Simulation summary

hexagonal Ti-Pt-Al compound TiPtAl in #194 / WC / N(E) within ~0.4 eV of EF 0.758 states/eV per atom
tetragonal Hf-Cu-Zn compound Hf5CuZn4 in #123, (110) facet, 9.2 Å thick / r2SCAN / mean NN distance 2.788 Å / slab thickness d between the centres of the outermost atoms 7.051 Å / minimum distance between any two atoms 2.644 Å